Simulation summary

- tetragonal AuGaSe2 (P4_2/m): DFT (LDA) (remark: doubtful: it relaxed to a cell whose proportions differ from the given one's by over 8%) absorption edge at α = 10 μm⁻¹ 2.573 eV, spectral reflectance at 589 nm 28.16 %, index of refraction at 589 nm 3.262, absorption index k at 589 nm 0.003, index of refraction at 193 nm 1.804, absorption index k at 193 nm 2.339
- trigonal NaAlW2O8 (P-3m1), using the InAlW2O8 cell parameters: DFT-r2SCAN absorption edge at α = 10 μm⁻¹ 5.181 eV, spectral reflectance at 589 nm 9.053 %, index of refraction at 589 nm 1.861, absorption index k at 589 nm 0.000, index of refraction at 193 nm 1.806, absorption index k at 193 nm 0.810 [expt.: unstrained NaAlW2O8 (orthorhombic): refractive index 1.702 (at 589 nm, greatest principal value)]
- cubic Cs2LiAlH6 (Fm-3m): TASK absorption edge at α = 10 μm⁻¹ 6.129 eV, spectral reflectance at 589 nm 7.645 %, index of refraction at 589 nm 1.764, absorption index k at 589 nm 0.000, index of refraction at 193 nm 2.653, absorption index k at 193 nm 0.627
- monoclinic Bi3GaS3Te3 (Pm): r2SCANh absorption edge at α = 10 μm⁻¹ 2.184 eV, spectral reflectance at 589 nm 42.04 %, index of refraction at 589 nm 4.660, absorption index k at 589 nm 0.354, index of refraction at 193 nm 0.930, absorption index k at 193 nm 1.890
- monoclinic BaSn2O3 (C2/c), under 2 GPa: DFT-r2SCAN absorption edge at α = 10 μm⁻¹ 2.267 eV, spectral reflectance at 589 nm 23.24 %, index of refraction at 589 nm 2.775, absorption index k at 589 nm 0.457, index of refraction at 193 nm 1.729, absorption index k at 193 nm 1.182
- trigonal HfPtS3Te (P3m1), +3% uniaxial deformation along [0001]: r2SCAN+rVV10 absorption edge at α = 10 μm⁻¹ 1.468 eV, spectral reflectance at 589 nm 36.26 %, index of refraction at 589 nm 3.445, absorption index k at 589 nm 1.364, index of refraction at 193 nm 2.329, absorption index k at 193 nm 1.970
- Pb4SSe2Te (F222): mBJ absorption edge at α = 10 μm⁻¹ 1.828 eV, spectral reflectance at 589 nm 49.98 %, index of refraction at 589 nm 5.516, index of refraction at 193 nm 0.852, absorption index k at 193 nm 1.300
- rhombohedral LiCa2AgCl6 (R3): N12 absorption edge at α = 10 μm⁻¹ 5.309 eV, spectral reflectance at 589 nm 8.761 %, index of refraction at 589 nm 1.841, absorption index k at 589 nm 0.000, index of refraction at 193 nm 2.421, absorption index k at 193 nm 0.550
- monoclinic Hf2Pt2S3Se5 (Pm): DFT-HSE06 absorption edge at α = 10 μm⁻¹ 1.959 eV, spectral reflectance at 589 nm 42.59 %, index of refraction at 589 nm 4.633, absorption index k at 589 nm 0.741, index of refraction at 193 nm 2.450, absorption index k at 193 nm 1.674
- CH6N3O4Re (P-1), at 6 GPa: DD-RSH-CAM+SOC absorption edge at α = 10 μm⁻¹ 6.379 eV, spectral reflectance at 589 nm 8.779 %, index of refraction at 589 nm 1.842, absorption index k at 589 nm 0.000, index of refraction at 193 nm 2.301, absorption index k at 193 nm 0.160
- tetragonal CaPb4Se5 (I4/m): DFT-HSE06 absorption edge at α = 10 μm⁻¹ 2.136 eV, spectral reflectance at 589 nm 39.75 %, index of refraction at 589 nm 4.374, absorption index k at 589 nm 0.396, index of refraction at 193 nm 1.341, absorption index k at 193 nm 1.786
- alpha-PbO2-type SnO2 (Pbcn), -3% biaxial strain in the (100) plane: DFT-r2SCAN absorption edge at α = 10 μm⁻¹ 4.315 eV, spectral reflectance at 589 nm 11.93 %, index of refraction at 589 nm 2.055, absorption index k at 589 nm 0.000, index of refraction at 193 nm 2.235, absorption index k at 193 nm 0.504 [expt.: unstrained SnO2 (P42/mnm): refractive index 1.997 (at 589 nm)]
- triclinic CaTi2O5 (P-1): DFT-r2SCAN absorption edge at α = 10 μm⁻¹ 3.659 eV, spectral reflectance at 589 nm 16.05 %, index of refraction at 589 nm 2.337, absorption index k at 589 nm 0.000, index of refraction at 193 nm 2.132, absorption index k at 193 nm 1.226
- Sr3In2O6 (I4/mmm): r2SCAN+rVV10 absorption edge at α = 10 μm⁻¹ 4.150 eV, spectral reflectance at 589 nm 13.18 %, index of refraction at 589 nm 2.140, absorption index k at 589 nm 0.003, index of refraction at 193 nm 2.195, absorption index k at 193 nm 0.646
- tetragonal NaLiRaSnSe4 (I-4), -2.4% biaxial strain parallel to (001): DFT-PBEsol absorption edge at α = 10 μm⁻¹ 2.514 eV, spectral reflectance at 589 nm 26.13 %, index of refraction at 589 nm 3.091, absorption index k at 589 nm 0.043, index of refraction at 193 nm 1.745, absorption index k at 193 nm 2.104
- trigonal Hf2N2Se (P-3m1): DFT-PBEsol absorption edge at α = 10 μm⁻¹ 2.582 eV, spectral reflectance at 589 nm 31.23 %, index of refraction at 589 nm 3.534, absorption index k at 589 nm 0.032, index of refraction at 193 nm 2.248, absorption index k at 193 nm 2.108
- monoclinic Mg2LuSbO6 (C2/m): DFT-PBEsol absorption edge at α = 10 μm⁻¹ 4.202 eV, spectral reflectance at 589 nm 12.45 %, index of refraction at 589 nm 2.090, absorption index k at 589 nm 0.000, index of refraction at 193 nm 2.445, absorption index k at 193 nm 0.524
- K2MgCl2I2 (I4/mmm): DFT-r2SCAN absorption edge at α = 10 μm⁻¹ 5.656 eV, spectral reflectance at 589 nm 8.530 %, index of refraction at 589 nm 1.825, absorption index k at 589 nm 0.000, index of refraction at 193 nm 2.704, absorption index k at 193 nm 0.503
- SrZrTeO6 (P312), at 3 GPa: TPSS absorption edge at α = 10 μm⁻¹ 4.076 eV, spectral reflectance at 589 nm 11.46 %, index of refraction at 589 nm 2.024, absorption index k at 589 nm 0.000, index of refraction at 193 nm 2.207, absorption index k at 193 nm 0.636
- orthorhombic BaSiO3 (P2_12_12_1), +1.2% biaxial strain parallel to (001): SCAN0 absorption edge at α = 10 μm⁻¹ 8.396 eV, spectral reflectance at 589 nm 5.668 %, index of refraction at 589 nm 1.625, absorption index k at 589 nm 0.000, index of refraction at 193 nm 1.774, absorption index k at 193 nm 0.000 [expt.: unstrained BaSiO3 (P212121): refractive index 1.67]
- rhombohedral HfTiFe3Sb2 (R3m), using the HfTiFe3As2 cell parameters: DFT-r2SCAN absorption edge at α = 10 μm⁻¹ 1.396 eV, spectral reflectance at 589 nm 51.39 %, index of refraction at 589 nm 5.276, absorption index k at 589 nm 2.007, index of refraction at 193 nm 1.917, absorption index k at 193 nm 2.172
- tetragonal Ba3ZnAs2O (P4/mmm), under 1 GPa: PBE0 absorption edge at α = 10 μm⁻¹ 2.710 eV, spectral reflectance at 589 nm 19.13 %, index of refraction at 589 nm 2.543, absorption index k at 589 nm 0.154, index of refraction at 193 nm 2.008, absorption index k at 193 nm 1.680
- monoclinic CaNbVO6 (Cm), +1.5% shear, axes [010] and [100]: DFT-PBEsol absorption edge at α = 10 μm⁻¹ 2.759 eV, spectral reflectance at 589 nm 20.06 %, index of refraction at 589 nm 2.623, absorption index k at 589 nm 0.000, index of refraction at 193 nm 1.895, absorption index k at 193 nm 1.389
- B1 MgTe, +1% uniaxial deformation along [001]: DFT (LDA) absorption edge at α = 10 μm⁻¹ 2.468 eV, spectral reflectance at 589 nm 33.09 %, index of refraction at 589 nm 3.708, absorption index k at 589 nm 0.006, index of refraction at 193 nm 1.238, absorption index k at 193 nm 2.748